Al2PAs (P3m1) / PET-OMAD-S (machine-learned potential) / elastic constant C44 31.26 GPa / Poisson's ratio (Hill average) 0.282 / Vickers hardness (empirical estimate) 5.705 GPa / longitudinal speed of sound in a polycrystal 6.372 km/s / transverse speed of sound in a polycrystal 3.510 km/s / elastic Debye temperature 417.9 K